First-principles data

| formula | case | functional | remark | result |
|---|---|---|---|---|
| biaxially strained (+1.5%) clean Si(001)-(2×1) | reaction BH3(g) → BH2* + H* (dissociative adsorption) at the two atoms of one dimer (bare Si and bare Si), lateral cell area of 2.44 nm² | r2SCAN+rVV10 | this method missed its lab check on barriers | activation energy from the adsorbed state 0.08 eV; transition-state energy relative to the separated reactants -2.15 eV; backward reaction barrier 0.03 eV |
| OH-terminated SiO<sub>2</sub>(101) (α-cristobalite, single silanols, 4.9 OH nm⁻²) | etch step (*O)SiF3 + H2O(g) → *OH + SiF3(OH)(g) (H2O breaking the last Si-O back bond), 1.63 nm² slab model | HSE06-D3(BJ)//r2SCAN+rVV10 with a ωB97M-V cluster correction | r2SCAN+rVV10 missed its lab check on barriers | activation energy from the adsorbed state 1.36 eV; transition-state energy relative to the separated reactants 0.81 eV; reverse barrier from the adsorbed products 1.11 eV |